First-principles data

When NbWMo3 in I4mm is calculated with PET-OMat-S (machine-learned potential), the atomic volume is 16.3 Å3/atom. We ran LAK on a neutral magnesium antisite on the silicon site (MgSi) (next to 3 Cu and 6 Mg) in MgCuSi in P31m (27-atom cell) and found that its DOS near EF (about ±0.4 eV) is 0.335 states/eV per atom. We ran HSE on the (010) surface of Pb3CdSeTe3 in Amm2 (13.2 Å film) (remark: doubtful: the cell's symmetry or starting geometry may have kept it from a lower structure) and found that its avg. NN distance rNN is 2.971 Å. We ran r²SCAN on selenium on the bromine site (SeBr) (2-fold site) in RbLaTl2Br6 in R3 (8.33% Se) and found that its total spin moment per cell is 1 μB and its maximum spin magnetic moment on a single atom is 0.430 μB.